Calculated properties

[transition-state theory on rev-vdW-DF2//r²SCAN+rVV10] Cl/Ge(001)-(2×1), reaction P(SiH3)3(g) + Cl* → P(SiH3)2* + SiH3Cl(g) (exchange with a surface group; the two bonds swap partners) at a surface Sn atom next to Ge, 2.56 nm² surface cell (remark: not checked against measurements): log rate (base 10, s⁻¹ per free site) with the gas at 1 Torr as the initial state, at 300 °C = -3.5, log rate (base 10, s⁻¹ per free site) with the gas at 1 Torr as the initial state, at 400 °C = -3.1, log rate (base 10, s⁻¹ per free site) with the gas at 1 Torr as the initial state, at 500 °C = -2.8, log10[k(300 °C)/s⁻¹], starting from the adsorbed state = 5.8, log10[k(400 °C)/s⁻¹], starting from the adsorbed state = 6.8, log10[k(500 °C)/s⁻¹], starting from the adsorbed state = 7.5
[binary-encounter-Bethe (BEB) theory on G0W0 levels//ωB97X-D3(BJ)] gaseous SCl, name: sulfur monochloride (remark: not checked against measurements): electron energy at the ionization cross section maximum = 64 eV
[rev-vdW-DF2//r²SCAN+rVV10] bare GaN(10-10) surface, reaction Al(CH3)3(g) → Al(CH3)2* + CH3* (dissociative adsorption; Al(CH3)2 goes to the N atom and CH3 to the Ga atom) at two top atoms that face each other across a trough (bare Ga and bare N), 1.32 nm² surface cell (remark: not checked against measurements): ΔE_ads before reaction (negative if bound) = -1.80 eV, energy of reaction, from isolated reactants to product = -2.14 eV
[PBEsol on r²SCAN+rVV10 geometries] rock-salt CaO with 2 Mg for Ca in 16 formula units, one quasi-random cell, stress-free, space group Fmmm, pseudocubic axes a ≤ b ≤ c (remark: not checked against measurements): mean Born effective charge Z*aa of Mg = 2.13 e, average Born dynamical charge of Mg along b = 2.12 e, mean magnesium Born dynamical charge along c = 2.12 e, mean Born effective charge Z*aa of Ca = 2.35 e, average Born dynamical charge of Ca along b = 2.36 e, mean calcium Born dynamical charge along c = 2.36 e
[CCSD(T)//ωB97X-D3(BJ)] gas-phase dissociative ionization e⁻ + V(NMe2)2 → V(NMe2)⁺ + NMe2 + 2 e⁻ (remark: not checked against measurements): thermochemical reaction threshold ΔE(0 K) = 9.62 eV
[r²SCAN+rVV10] single Pd atom on a free-standing 1H-MoS2 sheet one layer thick, with one S vacancy on its upper face, stretched 6% biaxially, where the adatom comes to rest after approaching the upper face (remark: this method missed its lab check): z coordinate relative to the sheet's mid-plane = 1.68 Å
[HSE06-D3(BJ)//r²SCAN+rVV10] (11-20) surface of α-AlF3, reaction AlBr2* + F* + HBr(g) → AlBr3* + HF(g) at a top Al atom (originally bonded to 5 F), 1.39 nm² surface cell (remark: not checked against measurements; a state may be metastable): ΔE_uptake of the ligand = 0.43 eV
[B2GP-PLYP-D3(BJ)//ωB97X-D3(BJ)] gas-phase dissociative electron attachment e⁻ + CrO2H(NMe2) → CrO2H + NMe2⁻ (remark: not checked against measurements; the double hybrid and the other functionals disagree; spin-contaminated): thermochemical reaction threshold ΔE(0 K) = 5.49 eV
[r²SCAN on r²SCAN+rVV10 geometries] fluorinated monoclinic HfO2(-111), with 18.3 F per nm², surface F atom (bonded to 2 Hf; 0.3 Å below the adsorbate-free surface's top heavy atom; one of 2 alike) beside intact adsorbed TaCl5, coverage 0.76 per nm² (remark: the surface is metastable, as it has a lower form; partly dissociated, with a bond stretched by over 18%; a bond of the surface opens): Bader atomic charge q(F) in the electronic ground state = -0.71 e, net Bader charge of the core-ionized fluorine atom, core-hole charge included = 0.00 e, range (max − min) of F 1s shifts over like atoms in the initial-state approximation = 0.29 eV
[r²SCAN on HSE06 geometries] monoclinic ZrO2 (P2_1/c), complex of a Cl substitutional on O and a Ta substitutional on Zr, charge -1, spin 1/2, on the O site with 3 Zr at a mean 2.09 Å, about C1 symmetry, nucleus: Zr with 7 O at 2.07 to 2.30 Å, 3.39 Å from the atom with the most spin (remark: not checked against measurements; this charge is never the stable one): ⁹¹Zr nuclear quadrupole coupling constant (NQCC) = -23.5 MHz
[PBEsol on r²SCAN geometries] TaN(001)/a-Al2O3/TaN(001) stack with 4.8 extra O atoms per nm², N vacancy (4.4 Å into the electrode from the electrode's outer plane; nearest its centre are Ta at 1.8 Å, Ta at 1.9 Å and Ta at 2.1 Å) in a stack (remark: atoms' shifts narrowly missed their lab check; one small model of the interface; the stack has a lower, rebuilt form): initial-state N 1s core-level shift (CLS) in binding energy due to the defect for a single atom at 3.3 Å from its centre (3rd highest in value of 3 inequivalent sites there) = -0.19 eV, defect-induced N 1s core-level binding energy shift (initial-state approximation, single atom at 3.3 Å from the defect centre, 2nd highest in value of 3 groups there) = 0.06 eV, initial-state contribution to the defect-induced N 1s binding-energy shift ΔEB of an individual atom 3.3 Å from the defect center (algebraically largest of 3 distinct shifts at that distance) = 0.22 eV
[optB88-vdW on rev-vdW-DF2 geometries] clean Al(111) single-crystal surface, ordered monolayer of the sulfonic acid C10H5F17O3S (R-SO3H → RSO3* + ½ H2, R = 1H,1H,2H,2H-perfluorodecyl), 3.63 molecules per square nanometre, with 1 in the computational cell (remark: this kind of calculation missed its lab check; such changes were mostly too negative; noisy by about 0.05 eV; a thicker slab binds a little more weakly): work-function modification Δϕ due to the coating = 0.78 eV